[PBE] Ti₂CN (space group R3̄m), (0001) plane strained biaxially by +2%: V/N = 10.2 Å3/atom
[PBE] ordered Cd₀.₅Zn₀.₅Te (space group P3m1), (0001) plane strained biaxially by +2%: electron band mass = 0.06 m_0
[PET-OMat-S (machine-learned potential)] Ga2AlBAs4 (space group R3m): bulk modulus K = 69 GPa
[PBE] ScBiAl2O6 (space group R32): electron band mass = 0.47 m_0
[PBE+D3(BJ)] AlBN₂ (space group P6̄m2): V/N = 11.1 Å3/atom
[PBEsol+D3] ordered RbSn₀.₅Ge₀.₅Br₃ (space group P4/mmm): formation energy = -1.51 eV/atom
[LAK] rutile GeO2 (space group P42/mnm): hole effective mass (harmonic mean over directions) = 1.339 m_0
[PBEsol] KMo₂O₄ (space group Fd3̄m) (remark: not the ground state): V/N = 13.9 Å3/atom
[PBE] InSc3O6 (space group R3), -1% biaxial strain in the (0001) plane: a = 5.364 Å, cell parameter along the c axis = 14.64 Å, density = 4.720 g/cc, average nearest-neighbor distance = 2.075 Å, shortest Sc nearest-neighbour distance = 2.062 Å, distance from scandium to the furthest atom in its first coordination sphere = 2.216 Å
[MACE-MPA-0 (machine-learned potential)] TiTaCN (space group P4/mmm): V/N = 10.3 Å3/atom
[HSE06] MgH4O2Cl2 (space group C2/m): calculated bandgap energy = 6.81 eV
[PBEsol] CuAuNiGa (space group F4̄3m) (remark: doubtful: it includes the strain energy of another functional's geometry): formation energy = -0.14 eV/atom
[GLLB-SC] Ge₂N₂O (space group Imm2): electron band mass = 0.34 m_0
[PBE] Ti₂CGe MAX phase: DOS near EF (about ±0.2 eV) = 0.421 states/eV per atom
[PBEsol] ordered Sn₀.₁₂₅Si₀.₈₇₅ (space group P3m1), (0001) plane strained biaxially by +1%: V/N = 21.9 Å3/atom
[PBE] In2Ga2SSe3, sheet, +1.5% biaxial strain in its plane (remark: doubtful): ionization potential (IP) = 5.88 eV
[PBEsol] Si₂CGe (space group Pmn2₁), (001) plane strained biaxially by +1.5%: distance from carbon to the furthest atom in its first coordination sphere = 1.996 Å, strain along the (001) plane normal = -0.552 %
[MACE-MPA-0 (machine-learned potential)] Ca₃HfTiO₇ (space group I4mm): lowest Γ-point phonon frequency excluding acoustic modes (imaginary reported as negative) = -144.9 cm⁻¹
[HSE03] BN (space group Fmm2): calculated bandgap energy = 4.38 eV; vs observed: BN (hexagonal (h-BN), P63/mmc): band gap 5.8 eV (reflection)
[PBE+U] Mg17Gd2Tc4 (space group I-42m): V/N = 22.4 Å3/atom
[r2SCAN] Hf2CoPtSi4 (space group Pm) (remark: doubtful: it includes the strain energy of another functional's geometry): formation energy = -0.43 eV/atom
[PBEsol] TaNb₂VO₁₀ (space group Pm), -1% strain applied along the [100] axis: V/N = 13.3 Å3/atom
[LDA] GaSb (space group Pmmn): DOS near EF (about ±0.4 eV) = 0.426 states/eV per atom
[LDA] rocksalt TiN, (001) plane strained biaxially by -0.75%: calculated bandgap energy = 0.00 eV; vs observed: unstrained TiN (rock-salt (B1), Fm-3m): band gap 0 eV (a metal, no gap)